Computed values

the formation of AlF2 and CH3F from AlF3 and CH3 via gas-phase abstraction was studied in transition-state theory with Eckart tunneling on PBE0-D3(BJ)//ωB97X-D3(BJ), where its log10 k at 100 °C (high-pressure limit, k in cm³ molecule⁻¹ s⁻¹) equals -37.1, its log10 k at 200 °C (high-pressure limit, k in cm³ molecule⁻¹ s⁻¹) equals -31.8, its log10 k at 300 °C (high-pressure limit, k in cm³ molecule⁻¹ s⁻¹) equals -28.4 and its log10 k at 400 °C (high-pressure limit, k in cm³ molecule⁻¹ s⁻¹) equals -25.9.
Within transition-state theory with Eckart tunneling on PBE0-D3(BJ)//ωB97X-D3(BJ), the gas-phase reaction HF + SiH3OSiOSiH3 → SiHF(OSiH3)2 (second reactant: a molecular model of a twofold Si, which is a silylene; surface modeled: silica) (remark: not checked against measurements) is found to have a log10 k at 100 °C (high-pressure limit, k in cm³ molecule⁻¹ s⁻¹) of -20.0, a log10 k at 200 °C (high-pressure limit, k in cm³ molecule⁻¹ s⁻¹) of -18.6, a log10 k at 300 °C (high-pressure limit, k in cm³ molecule⁻¹ s⁻¹) of -17.6 and a log10 k at 400 °C (high-pressure limit, k in cm³ molecule⁻¹ s⁻¹) of -16.9.
the gas-phase protolysis TaF5 + HI → TaF4I + HF was studied in transition-state theory with Eckart tunneling on r2SCAN-D4//ωB97X-D3(BJ) (remark: the same calculation in ωB97M-V missed its lab check on rates), where its log10 k at 100 °C (high-pressure limit, k in cm³ molecule⁻¹ s⁻¹) equals -17.2, its log10 k at 200 °C (high-pressure limit, k in cm³ molecule⁻¹ s⁻¹) equals -16.3, its log10 k at 300 °C (high-pressure limit, k in cm³ molecule⁻¹ s⁻¹) equals -15.7 and its log10 k at 400 °C (high-pressure limit, k in cm³ molecule⁻¹ s⁻¹) equals -15.2.
Within transition-state theory with Eckart tunneling on PBE0-D3(BJ)//ωB97X-D3(BJ), the gas-phase reaction Si(CH3)2(N(CH3)2)2 + Si(NH2)4 → Si(CH3)2(N(CH3)2)(NHSi(NH2)3) + HN(CH3)2 (second reactant: a molecular model of an amino group; surface modeled: silicon nitride) (remark: not checked against measurements) is found to have a log10 k at 100 °C (high-pressure limit, k in cm³ molecule⁻¹ s⁻¹) of -34.7, a log10 k at 200 °C (high-pressure limit, k in cm³ molecule⁻¹ s⁻¹) of -30.8, a log10 k at 300 °C (high-pressure limit, k in cm³ molecule⁻¹ s⁻¹) of -28.3 and a log10 k at 400 °C (high-pressure limit, k in cm³ molecule⁻¹ s⁻¹) of -26.5.
Within transition-state theory with Eckart tunneling on r2SCAN-D4//ωB97X-D3(BJ), the gas-phase addition MoO2(acac)2 + H2O → MoO(acac)2(OH)2 (acac: acetylacetonate) (remark: not checked against measurements; may be far slower at low pressure) is found to have a log10 k at 100 °C (high-pressure limit, k in cm³ molecule⁻¹ s⁻¹) of -26.3, a log10 k at 200 °C (high-pressure limit, k in cm³ molecule⁻¹ s⁻¹) of -23.8, a log10 k at 300 °C (high-pressure limit, k in cm³ molecule⁻¹ s⁻¹) of -22.1 and a log10 k at 400 °C (high-pressure limit, k in cm³ molecule⁻¹ s⁻¹) of -20.9.
the homogeneous gas reaction in which Co(CH2CHCH2)(CO)3 and AlCl3 swap ligands to yield CoCl(CO)3 and Al(CH2CHCH2)Cl2 was studied in transition-state theory with Eckart tunneling on PW6B95-D3(BJ)//ωB97X-D3(BJ) (ωB97X-V for some structures) (remark: not checked against measurements; needs a change of spin, so may be far slower; overstated, as the saddle lies below the reactants), where its log10 of the singlet-channel high-pressure limiting rate coefficient in cm³ molecule⁻¹ s⁻¹ at 100 °C equals -14.5, its log10 of the singlet-channel high-pressure limiting rate coefficient in cm³ molecule⁻¹ s⁻¹ at 200 °C equals -13.8, its log10 of the singlet-channel high-pressure limiting rate coefficient in cm³ molecule⁻¹ s⁻¹ at 300 °C equals -14.0 and its log10 of the singlet-channel high-pressure limiting rate coefficient in cm³ molecule⁻¹ s⁻¹ at 400 °C equals -14.1.
Within transition-state theory with Eckart tunneling on PBE0-D3(BJ)//ωB97X-D3(BJ), the gas-phase reaction Hf(MeCp)2(CH3)2 + SiH3NHSiH3 → Hf(N(SiH3)2)(MeCp)(CH3)2 + MeCpH (second reactant: a molecular model of an imide bridge; surface modeled: silicon nitride; MeCpH: 1-methylcyclopentadiene) (remark: not checked against measurements) is found to have a log10 k at 100 °C (high-pressure limit, k in cm³ molecule⁻¹ s⁻¹) of -32.6, a log10 k at 200 °C (high-pressure limit, k in cm³ molecule⁻¹ s⁻¹) of -29.3, a log10 k at 300 °C (high-pressure limit, k in cm³ molecule⁻¹ s⁻¹) of -27.0 and a log10 k at 400 °C (high-pressure limit, k in cm³ molecule⁻¹ s⁻¹) of -25.4.
the gas-phase abstraction Si(CH3)3(N(CH3)2) + H → Si(CH3)3(N(CH2)(CH3)) + H2 was studied in transition-state theory with Eckart tunneling on PBE0-D3(BJ)//ωB97X-D3(BJ), where its log10 k at 100 °C (high-pressure limit, k in cm³ molecule⁻¹ s⁻¹) equals -10.6, its log10 k at 200 °C (high-pressure limit, k in cm³ molecule⁻¹ s⁻¹) equals -10.6, its log10 k at 300 °C (high-pressure limit, k in cm³ molecule⁻¹ s⁻¹) equals -10.5 and its log10 k at 400 °C (high-pressure limit, k in cm³ molecule⁻¹ s⁻¹) equals -10.5.
Within transition-state theory with Eckart tunneling on PBE0-D3(BJ)//ωB97X-D3(BJ), the gas-phase silylation reaction AlCl3 + Si2H6 → Al(SiH3)Cl2 + SiH3Cl (remark: not checked against measurements; part of the path wasn't followed, so the barrier may be higher) is found to have a log10 k at 100 °C (high-pressure limit, k in cm³ molecule⁻¹ s⁻¹) of -29.0, a log10 k at 200 °C (high-pressure limit, k in cm³ molecule⁻¹ s⁻¹) of -25.8, a log10 k at 300 °C (high-pressure limit, k in cm³ molecule⁻¹ s⁻¹) of -23.8 and a log10 k at 400 °C (high-pressure limit, k in cm³ molecule⁻¹ s⁻¹) of -22.3.
Within transition-state theory with Eckart tunneling on PW6B95-D3(BJ)//ωB97X-D3(BJ), the gas-phase ligand exchange Ni(acac)2 + BH3 → NiH(acac) + BH2OC(CH3)(CHC(CH3)(O)) (acac: acetylacetonate) (remark: not checked against measurements; a ground state's spin is unsure) is found to have a log10 k at 100 °C (high-pressure limit, k in cm³ molecule⁻¹ s⁻¹) of -17.7, a log10 k at 200 °C (high-pressure limit, k in cm³ molecule⁻¹ s⁻¹) of -16.8, a log10 k at 300 °C (high-pressure limit, k in cm³ molecule⁻¹ s⁻¹) of -16.2 and a log10 k at 400 °C (high-pressure limit, k in cm³ molecule⁻¹ s⁻¹) of -15.8.
the gas-phase protolysis Ni(CH2CHCH2)Cp + HCOOH → Ni(CH2CHCH2)(HCOO) + CpH was studied in transition-state theory with Eckart tunneling on ωB97M-V//ωB97X-D3(BJ) (remark: this method missed its lab check on rates; part of the path wasn't followed, so the barrier may be higher), where its log10 k at 100 °C (high-pressure limit, k in cm³ molecule⁻¹ s⁻¹) equals -23.1, its log10 k at 200 °C (high-pressure limit, k in cm³ molecule⁻¹ s⁻¹) equals -21.4, its log10 k at 300 °C (high-pressure limit, k in cm³ molecule⁻¹ s⁻¹) equals -20.3 and its log10 k at 400 °C (high-pressure limit, k in cm³ molecule⁻¹ s⁻¹) equals -19.4.
the gas-phase reaction Si(CH3)3(NHSi(CH3)3) + cyclo[NHSiH2NHSiH2] → Si(CH3)3(cyclo[NSiH2NHSiH2]) + Si(CH3)3(NH2) (second reactant: a molecular model of a silazane ring of two Si; surface modeled: silicon nitride) was studied in transition-state theory with Eckart tunneling on PW6B95-D3(BJ)//ωB97X-D3(BJ) (remark: not checked against measurements; a structure keeps a stray imaginary mode), where its log10 k at 100 °C (high-pressure limit, k in cm³ molecule⁻¹ s⁻¹) equals -36.2, its log10 k at 200 °C (high-pressure limit, k in cm³ molecule⁻¹ s⁻¹) equals -32.0, its log10 k at 300 °C (high-pressure limit, k in cm³ molecule⁻¹ s⁻¹) equals -29.3 and its log10 k at 400 °C (high-pressure limit, k in cm³ molecule⁻¹ s⁻¹) equals -27.4.